Simulation summary

When W_Mo (site 1 of 2) in Mo2RuSe4 in No. 2 (site fraction 1/8) is calculated with HSE, the calculated widest gap near the Fermi level is 0.970 eV and the calculated gap between filled and empty levels is 0.970 eV. In the lab, undoped Mo2RuSe4 (Chevrel phase, R-3) shows a band gap of 1.3 eV.
We ran HSE on Ag_Ir in Ir2ZnAl in No. 123 (site fraction 1/16) and found that its density of states within about 0.4 eV of the Fermi level is 0.191 states/eV per atom.
When a free-standing 2D crystal of BSe in No. 164 (N = 2 layers) is calculated with LDA+SOC, the electron affinity is 3.18 eV.
When C_Ga (site 2 of 2) in CaGa4O7 in No. 15 (site fraction 1/8) is calculated with GGA-PBEsol, the net spin moment of the cell is 0.948 μB and the largest spin moment on one atom is 0.130 μB.
When the (110) Au4Al3 surface in No. 139 (12.2 Å thick film) is calculated with HSE (remark: doubtful: it includes the strain energy of another functional's geometry), the surface energy is 0.71 J/m².
We ran r²SCAN on Al_Ge (site 4 of 5) in Ge5Si2C in No. 6 (doped with 5% aluminum) and found that its density of states within about 0.4 eV of the Fermi level is 0.135 states/eV per atom.
When Au_Ge (6-fold site) in post-titanite CaGe2O5 (site fraction 1/8) is calculated with GW (G0W0 from r²SCAN), the calculated widest gap near the Fermi level is 2.044 eV and the calculated gap between filled and empty levels is 2.044 eV.
When Hf2ZrRu3Ge2Si in No. 38 is calculated with GGA-PBEsol, the volume is 15.7 Å³ per atom.
We ran GGA-PBEsol on V_Zn^0 (site 4 of 5) in CdZn5S5Se in No. 8 (pure-element reservoirs, 36-atom supercell) and found that its defect formation energy is 4.00 eV.
When MgWRh2 in No. 123 is calculated with DFT-LDA, the bulk modulus is 195 GPa.
When a neutral Hg vacancy (site 1 of 2) in Cd3Hg2Te5 in Cm (30-atom cell, from the pure elements) is calculated with GGA-PBEsol (remark: doubtful), the defect formation energy is 1.67 eV.
We ran r²SCAN on Ru_Co^0 in ZrRuCo2B in No. 123 (pure-element reservoirs, 30-atom supercell) and found that its defect formation energy is -0.43 eV.
We ran r²SCAN on Fe2SnPb3 in Fmm2 and found that its net moment is 0.92 μB per atom.
We ran r²SCAN+D3(BJ) on H_i^0 in Ca2Ir4ZnGa3 in No. 115 (pure-element reservoirs, 40-atom supercell) and found that its defect formation energy is -0.19 eV.
We ran r²SCAN on La4Te2SeS in No. 10 and found that its lattice constant a is 7.609 Å, its lattice constant b is 4.381 Å and its lattice constant c is 7.751 Å.
We ran PBEsol+SOC on Bi_Cu in cuprite (Cu2O) (site fraction 1/16) and found that its net spin moment of the cell is 0.003 μB and its largest spin moment on one atom is 0.001 μB.
We ran r²SCAN on RuIr in P-3m1 and found that its volume is 13.9 Å³ per atom.
We ran HSE12 on the (010) surface of Zr5TiZn6 in Cmmm (20.7 Å film) and found that its calculated band gap is 0.00 eV.
When the (010) surface of TeSe in P212121 (9.9 Å film) is calculated with GGA-PBEsol (remark: doubtful), the work function is 4.84 eV.
We ran r²SCAN on NaLiB2C2 in No. 25 and found that its calculated band gap is 0.00 eV.
When TaW2MoP4 in No. 156 is calculated with BEEF-vdW, the density of states within about 0.4 eV of the Fermi level is 0.419 states/eV per atom.
When SnPbGeBr6 in No. 149 is calculated with vdW-DF2, the volume is 37.0 Å³ per atom.
When Te_Se^0 (site 3 of 4) in MgZn2Se2Te in No. 156 (pure-element reservoirs, 48-atom supercell) is calculated with WC (remark: doubtful: it includes the strain energy of another functional's geometry), the defect formation energy is 0.92 eV.
We ran GGA-PBEsol on Cu substituting for Fe in FeB4 in Pnnm (1 in 8) and found that its substitution energy is 3.28 eV.